Computed values

monoclinic SrCaSnPbTe4 (P2/m) was studied in DFT-PBEsol, where its SrCaSn2Te4–SrCaPb2Te4 mixing energy (P2/m endmembers as reference) equals -2.672 meV atom⁻¹.